Within r²SCAN, a substitutional Ni impurity at the Si site in HfWSi [Pnma, no. 62] (1 in every 8 substituted) is found to have a lattice parameter a of 6.891 Å, a b of 3.496 Å, a c lattice constant of 8.181 Å, a ⟨d⟩ from the doped site to its 9 NNs of 2.659 Å and a relative change in volume per atom of -0.091 %.
Within GGA-PBEsol, Y2GaSnGe [P21/m, no. 11] is found to have a lattice parameter a of 4.161 Å, a b of 8.567 Å and a c lattice constant of 6.334 Å.